Computed values

With DFT-r2SCAN, we obtain for tetragonal Ta$_8$Ru (space group I4/mmm) (remark: metallic, and in good metals electrons carry most of the heat) a B/G of 3.37, a longitudinal speed of sound of 4.29 km s⁻¹, a speed of sound (transverse waves) of 1.98 km s⁻¹, a Debye sound velocity v$_D$ of 2.23 km s⁻¹, a Θ$_D$ of 256 K and a glass limit of κ$_{lat}$ of 0.68 W/m·K.

With r²SCAN+rVV10, we obtain for monoclinic GeAsP (space group C2) a B/G of 1.28, a longitudinal speed of sound of 3.72 km s⁻¹, a speed of sound (transverse waves) of 2.30 km s⁻¹, a Debye sound velocity v$_D$ of 2.54 km s⁻¹, a Θ$_D$ of 257 K and a glass limit of κ$_{lat}$ of 0.54 W/m·K.

Calculations on tetragonal LaCoPdAs$_2$ (space group P4/nmm) with DFT-r2SCAN (remark: metallic, and in good metals electrons carry most of the heat) yield a B/G of 2.10, a longitudinal speed of sound of 4.98 km s⁻¹, a speed of sound (transverse waves) of 2.69 km s⁻¹, a Debye sound velocity v$_D$ of 3.00 km s⁻¹, a Θ$_D$ of 342 K and a glass limit of κ$_{lat}$ of 0.84 W/m·K.

With DFT-r2SCAN, we obtain for tetragonal FeNi$_2$InN (space group P4/mmm) (remark: metallic, and in good metals electrons carry most of the heat) a B/G of 2.29, a longitudinal speed of sound of 5.81 km s⁻¹, a speed of sound (transverse waves) of 3.05 km s⁻¹, a Debye sound velocity v$_D$ of 3.42 km s⁻¹, a Θ$_D$ of 450 K and a glass limit of κ$_{lat}$ of 1.3 W/m·K.

Calculations on V4W2Al3 (space group P-1) with DFT-r2SCAN (remark: metallic, and in good metals electrons carry most of the heat) yield a B/G of 2.04, a longitudinal speed of sound of 6.10 km s⁻¹, a speed of sound (transverse waves) of 3.32 km s⁻¹, a Debye sound velocity v$_D$ of 3.70 km s⁻¹, a Θ$_D$ of 453 K and a glass limit of κ$_{lat}$ of 1.2 W/m·K.

With DFT-r2SCAN, we obtain for triclinic Gd$_2$SiO$_4$(CO$_3$) (space group P$\bar{1}$) a B/G of 2.14, a longitudinal speed of sound of 5.77 km s⁻¹, a speed of sound (transverse waves) of 3.10 km s⁻¹, a Debye sound velocity v$_D$ of 3.46 km s⁻¹, a Θ$_D$ of 452 K and a glass limit of κ$_{lat}$ of 1.3 W/m·K.

With DFT-r2SCAN, we obtain for orthorhombic Nb$_{14}$WPd (space group Cmmm) (remark: metallic, and in good metals electrons carry most of the heat) a B/G of 3.91, a longitudinal speed of sound of 5.15 km s⁻¹, a speed of sound (transverse waves) of 2.25 km s⁻¹, a Debye sound velocity v$_D$ of 2.54 km s⁻¹, a Θ$_D$ of 291 K and a glass limit of κ$_{lat}$ of 0.79 W/m·K.

With DFT-r2SCAN, we obtain for MnFeSn4 (space group I422) (remark: metallic, and in good metals electrons carry most of the heat) a B/G of 1.32, a longitudinal speed of sound of 4.09 km s⁻¹, a speed of sound (transverse waves) of 2.51 km s⁻¹, a Debye sound velocity v$_D$ of 2.77 km s⁻¹, a Θ$_D$ of 304 K and a glass limit of κ$_{lat}$ of 0.69 W/m·K.

Calculations on monoclinic C$_{18}$H$_{12}$Br$_2$ (space group P2$_1$/c) with r²SCAN+rVV10 yield a B/G of 2.61, a longitudinal speed of sound of 3.23 km s⁻¹, a speed of sound (transverse waves) of 1.63 km s⁻¹, a Debye sound velocity v$_D$ of 1.82 km s⁻¹, a Θ$_D$ of 247 K and a glass limit of κ$_{lat}$ of 0.75 W/m·K.

Calculations on tetragonal HfTiNi$_4$Al$_2$ (space group P4/mmm) with DFT-r2SCAN (remark: metallic, and in good metals electrons carry most of the heat) yield a B/G of 2.60, a longitudinal speed of sound of 5.74 km s⁻¹, a speed of sound (transverse waves) of 2.89 km s⁻¹, a Debye sound velocity v$_D$ of 3.24 km s⁻¹, a Θ$_D$ of 409 K and a glass limit of κ$_{lat}$ of 1.2 W/m·K.

Calculations on CsGaS3 (space group P21/c) with r²SCAN+rVV10 yield a B/G of 1.95, a longitudinal speed of sound of 2.80 km s⁻¹, a speed of sound (transverse waves) of 1.55 km s⁻¹, a Debye sound velocity v$_D$ of 1.72 km s⁻¹, a Θ$_D$ of 169 K and a glass limit of κ$_{lat}$ of 0.35 W/m·K.

With r²SCAN+rVV10, we obtain for trigonal MgSb$_4$Se$_7$ (space group P$\bar{3}$m1) a B/G of 1.68, a longitudinal speed of sound of 3.47 km s⁻¹, a speed of sound (transverse waves) of 2.00 km s⁻¹, a Debye sound velocity v$_D$ of 2.22 km s⁻¹, a Θ$_D$ of 222 K and a glass limit of κ$_{lat}$ of 0.47 W/m·K.

Calculations on filled β-Mn-type Mo$_3$Ni$_2$N with DFT-r2SCAN (remark: metallic, and in good metals electrons carry most of the heat) yield a B/G of 1.94, a longitudinal speed of sound of 7.18 km s⁻¹, a speed of sound (transverse waves) of 3.97 km s⁻¹, a Debye sound velocity v$_D$ of 4.43 km s⁻¹, a Θ$_D$ of 575 K and a glass limit of κ$_{lat}$ of 1.6 W/m·K.

With DFT-r2SCAN, we obtain for hexagonal Mo$_5$Ge$_3$C (space group P6$_3$/mcm) (remark: metallic, and in good metals electrons carry most of the heat) a B/G of 2.30, a longitudinal speed of sound of 6.18 km s⁻¹, a speed of sound (transverse waves) of 3.24 km s⁻¹, a Debye sound velocity v$_D$ of 3.62 km s⁻¹, a Θ$_D$ of 448 K and a glass limit of κ$_{lat}$ of 1.2 W/m·K.

With DFT-r2SCAN, we obtain for orthorhombic MoMnNi$_2$P$_4$ (space group Pmm2) (remark: metallic, and in good metals electrons carry most of the heat) a B/G of 1.68, a longitudinal speed of sound of 6.85 km s⁻¹, a speed of sound (transverse waves) of 3.95 km s⁻¹, a Debye sound velocity v$_D$ of 4.38 km s⁻¹, a Θ$_D$ of 555 K and a glass limit of κ$_{lat}$ of 1.5 W/m·K.

Calculations on monoclinic SbBO$_3$ (space group Cc) with r²SCAN+rVV10 yield a B/G of 1.47, a longitudinal speed of sound of 3.88 km s⁻¹, a speed of sound (transverse waves) of 2.32 km s⁻¹, a Debye sound velocity v$_D$ of 2.56 km s⁻¹, a Θ$_D$ of 319 K and a glass limit of κ$_{lat}$ of 0.83 W/m·K.

With DFT-r2SCAN, we obtain for tetragonal SrCu$_2$BS$_4$ (space group I$\bar{4}$2m) (remark: metallic, and in good metals electrons carry most of the heat) a B/G of 2.14, a longitudinal speed of sound of 5.51 km s⁻¹, a speed of sound (transverse waves) of 2.96 km s⁻¹, a Debye sound velocity v$_D$ of 3.30 km s⁻¹, a Θ$_D$ of 378 K and a glass limit of κ$_{lat}$ of 0.94 W/m·K.

With DFT-r2SCAN, we obtain for tetragonal Y$_2$FeCoSi$_2$ (space group P$\bar{4}$m2) (remark: metallic, and in good metals electrons carry most of the heat) a B/G of 1.37, a longitudinal speed of sound of 5.74 km s⁻¹, a speed of sound (transverse waves) of 3.49 km s⁻¹, a Debye sound velocity v$_D$ of 3.85 km s⁻¹, a Θ$_D$ of 441 K and a glass limit of κ$_{lat}$ of 1.0 W/m·K.

With r²SCAN+U, we obtain for trigonal FeCrIrO$_6$ (space group P$\bar{3}$1c) a B/G of 2.26, a longitudinal speed of sound of 6.49 km s⁻¹, a speed of sound (transverse waves) of 3.42 km s⁻¹, a Debye sound velocity v$_D$ of 3.83 km s⁻¹, a Θ$_D$ of 525 K and a glass limit of κ$_{lat}$ of 1.6 W/m·K.

Calculations on monoclinic Sr$_2$VO$_3$(PO$_4$) (space group Cm) with DFT-r2SCAN yield a B/G of 3.16, a longitudinal speed of sound of 5.31 km s⁻¹, a speed of sound (transverse waves) of 2.51 km s⁻¹, a Debye sound velocity v$_D$ of 2.82 km s⁻¹, a Θ$_D$ of 336 K and a glass limit of κ$_{lat}$ of 0.92 W/m·K.

Calculations on triclinic C$_4$H$_8$Cl$_3$MoO$_2$ (space group P$\bar{1}$) with r²SCAN+rVV10 yield a B/G of 1.78, a longitudinal speed of sound of 3.23 km s⁻¹, a speed of sound (transverse waves) of 1.83 km s⁻¹, a Debye sound velocity v$_D$ of 2.03 km s⁻¹, a Θ$_D$ of 266 K and a glass limit of κ$_{lat}$ of 0.74 W/m·K.

Calculations on tetragonal HoBi$_2$O$_4$I (space group P4/mmm) with DFT-r2SCAN yield a B/G of 1.75, a longitudinal speed of sound of 3.87 km s⁻¹, a speed of sound (transverse waves) of 2.20 km s⁻¹, a Debye sound velocity v$_D$ of 2.45 km s⁻¹, a Θ$_D$ of 276 K and a glass limit of κ$_{lat}$ of 0.66 W/m·K.

With DFT-r2SCAN, we obtain for tetragonal PrZn$_{11}$ (space group I4$_1$/amd) (remark: metallic, and in good metals electrons carry most of the heat) a B/G of 1.62, a longitudinal speed of sound of 4.74 km s⁻¹, a speed of sound (transverse waves) of 2.76 km s⁻¹, a Debye sound velocity v$_D$ of 3.06 km s⁻¹, a Θ$_D$ of 365 K and a glass limit of κ$_{lat}$ of 0.92 W/m·K.

Calculations on tetragonal YRuRhB$_2$ (space group I$\bar{4}$m2) with DFT-r2SCAN (remark: metallic, and in good metals electrons carry most of the heat) yield a B/G of 1.55, a longitudinal speed of sound of 5.70 km s⁻¹, a speed of sound (transverse waves) of 3.36 km s⁻¹, a Debye sound velocity v$_D$ of 3.72 km s⁻¹, a Θ$_D$ of 458 K and a glass limit of κ$_{lat}$ of 1.2 W/m·K.

Calculations on MgNiRh2C (space group P4/mmm) with DFT-r2SCAN (remark: metallic, and in good metals electrons carry most of the heat) yield a B/G of 2.16, a longitudinal speed of sound of 6.46 km s⁻¹, a speed of sound (transverse waves) of 3.46 km s⁻¹, a Debye sound velocity v$_D$ of 3.87 km s⁻¹, a Θ$_D$ of 498 K and a glass limit of κ$_{lat}$ of 1.4 W/m·K.

Calculations on Cu2SiS3 (space group Fdd2) with DFT-r2SCAN yield a B/G of 2.27, a longitudinal speed of sound of 5.92 km s⁻¹, a speed of sound (transverse waves) of 3.12 km s⁻¹, a Debye sound velocity v$_D$ of 3.49 km s⁻¹, a Θ$_D$ of 400 K and a glass limit of κ$_{lat}$ of 1.0 W/m·K.

With r²SCAN+rVV10, we obtain for cubic In$_4$SnS$_4$ (space group Pa$\bar{3}$) a B/G of 1.86, a longitudinal speed of sound of 3.39 km s⁻¹, a speed of sound (transverse waves) of 1.90 km s⁻¹, a Debye sound velocity v$_D$ of 2.11 km s⁻¹, a Θ$_D$ of 211 K and a glass limit of κ$_{lat}$ of 0.45 W/m·K.

Calculations on triclinic RhGeF$_6$ (space group P$\bar{1}$) with DFT-r2SCAN yield a B/G of 1.47, a longitudinal speed of sound of 3.89 km s⁻¹, a speed of sound (transverse waves) of 2.32 km s⁻¹, a Debye sound velocity v$_D$ of 2.57 km s⁻¹, a Θ$_D$ of 331 K and a glass limit of κ$_{lat}$ of 0.89 W/m·K.

With DFT-r2SCAN, we obtain for tetragonal SrCaSi (space group P4/nmm) a B/G of 1.66, a longitudinal speed of sound of 4.76 km s⁻¹, a speed of sound (transverse waves) of 2.75 km s⁻¹, a Debye sound velocity v$_D$ of 3.05 km s⁻¹, a Θ$_D$ of 289 K and a glass limit of κ$_{lat}$ of 0.57 W/m·K.

With DFT-r2SCAN, we obtain for tetragonal ScPd$_5$Al (space group P4/mmm) (remark: metallic, and in good metals electrons carry most of the heat) a B/G of 2.73, a longitudinal speed of sound of 4.99 km s⁻¹, a speed of sound (transverse waves) of 2.48 km s⁻¹, a Debye sound velocity v$_D$ of 2.78 km s⁻¹, a Θ$_D$ of 329 K and a glass limit of κ$_{lat}$ of 0.87 W/m·K.

With r²SCAN+rVV10, we obtain for orthorhombic Y$_4$Bi$_3$Se (space group Cmmm) (remark: metallic, and in good metals electrons carry most of the heat) a B/G of 1.61, a longitudinal speed of sound of 3.97 km s⁻¹, a speed of sound (transverse waves) of 2.31 km s⁻¹, a Debye sound velocity v$_D$ of 2.56 km s⁻¹, a Θ$_D$ of 248 K and a glass limit of κ$_{lat}$ of 0.50 W/m·K.

With DFT-r2SCAN, we obtain for tetragonal Ti$_2$NbGe$_2$ (space group P4/mbm) (remark: metallic, and in good metals electrons carry most of the heat) a B/G of 1.69, a longitudinal speed of sound of 6.38 km s⁻¹, a speed of sound (transverse waves) of 3.67 km s⁻¹, a Debye sound velocity v$_D$ of 4.08 km s⁻¹, a Θ$_D$ of 480 K and a glass limit of κ$_{lat}$ of 1.2 W/m·K.